| Formula | Space group | System | Theory | Result |
|---|---|---|---|---|
| Cl10EuSr4 | I4/mmm | - | r2SCAN+U | Curie temperature 0.73 K; mean field temperature 1.7 K; Curie Weiss temperature 1.7 K; magnon bandwidth 0.24 meV |
| GdReB4 | Pbam | - | r2SCAN | states at the Fermi level per eV per atom of its element (Gd 5d) 0.23; states at the Fermi level per eV per atom of its element (Gd 4f) 0.066; states at the Fermi level per eV per atom of its element (Re 5d) 0.83; states at the Fermi level per eV per atom of its element (B 2p) 0.078 |
| Al3RhV12 | Pmmm | - | r2SCAN | resistivity times mean free path along worst axis 18.1 ×10⁻¹⁶ Ω m² |
| Rh2ZnAl8 | C2/m | - | r2SCAN | electrons per atom (filled shells, Rh 4d) 8.5; band centre from the Fermi level (filled shells, Rh 4d) -3.30 eV; electrons per atom (filled shells, Zn 3d) 9.9; band centre from the Fermi level (filled shells, Zn 3d) -7.93 eV; electrons per atom (filled shells, Al 3p) 2.2; band centre from the Fermi level (filled shells, Al 3p) -4.10 eV |
| KSbTeSe | P3m1 | - | HSE06 | calculated band gap 1.23 eV |
| Ca2IrSr | Cmcm | Ir-193 Mossbauer data | r2SCAN | isomer shift against Ir metal (Ir) 2.05 mm/s |
| MoNaRbS4 | P21/m | - | HSE06 | calculated band gap 2.13 eV |
| AsMnO6Pd | C2/c | - | r2SCAN+U | other spins edge below the valence band top 0.23 eV; other spins edge above the conduction band bottom 1.27 eV |